Computed values

r2SCAN+rVV10//rev-vdW-DF2 gives CH3 adsorbed on Al/Ni-terminated NiAl(110) (remark: the same calculation in rev-vdW-DF2 missed its lab check) an adsorption energy (negative if bound) of -1.69 eV and a formation energy (against CH4(g) and H2(g)) of 0.66 eV.
ωB97M-V//r2SCAN+rVV10 predicts that Ti(OMe)4 adsorbed on Si0.5Ge0.5(100)-(2×1), with one H on each dimer atom (coverage 0.82 per nm², intact) (remark: not checked against measurements; one random arrangement of the alloy; counts from the monomer, though the vapour can be largely dimers) has an adsorption energy (negative if bound) of -0.69 eV.